Computed values

Q: What does transition-state theory on optB88-vdW//r²SCAN+rVV10 (no better than guessing on published processes) give for the initial uptake of bis(ethylcyclopentadienyl)ruthenium with no inhibitor on uncovered Ta(110) compared with a SiOCH surrogate, methylated amorphous SiO₂ carrying 2.8 Si-bound CH₃ and 1.4 OH per nm² (P_prec = 10 Pa) (remark: r2SCAN+rVV10 missed its lab check on sticking probabilities; first steps on ideal surfaces, not a film's selectivity; one patch of a glass that a learned potential made; the slab may have a lower form; this approach missed its lab check on selectivity; uptake on SiOCH may be too high; uptake on Ta(110) may be too high)?
A: The log10 of the uptake rate ratio of Ta(110) to SiOCH at 250 °C is 14.7 and the log10 of the uptake rate ratio of Ta(110) to SiOCH at 350 °C is 12.4.